According to vdW-DF-C09, zinc-blende SiGe (space group F-43m) (at 4 GPa) has a G_VRH of 58.21 GPa, a Hill-averaged Young's modulus of 145.2 GPa, an elastic tensor component C11 of 151.3 GPa, an elastic tensor component C12 of 67.92 GPa and an elastic tensor component C44 of 72.81 GPa. At the GGA-PBE level, BaAlGe (space group P-6m2) (+0.75% biaxial strain in the (0001) plane) shows a V/N of 29 Å3/atom. At the GGA-PBEsol level, In6AlAs4Sb3 (space group R3m) (-1% biaxial strain in the (0001) plane) shows a V/N of 30 Å3/atom. According to LDA, an atomically thin sheet of ZrCl (in-plane strain: +1.6%, biaxial) has a theoretical Eg of 0.0 eV. At the GGA-PBEsol level, monoclinic In3GaN4 (space group No. 8) shows a ρ of 6.782 g cm⁻³, a mean nearest-neighbour (NN) spacing of 2.049 Å, a unit cell dimension a of 11.41 Å, a unit-cell parameter b of 3.430 Å, a lattice parameter c of 5.971 Å and a conventional unit cell angle β of 99.89 °. According to GGA-PBE, rhombohedral HfSiCSn (space group No. 160) (at p = 3 GPa) has a mean density of states in a window of roughly ±0.2 eV centred on EF of 0.400 states/eV per atom. According to PET-MAD-S 1.6 (machine-learned potential), In3Al3N2Sb4 (space group P3m1) has a bulk modulus B of 59 GPa. According to GGA-PBE, hexagonal Mg2PBr (space group No. 187) has a theoretical lowest direct band-gap energy E_dir of 0.850 eV.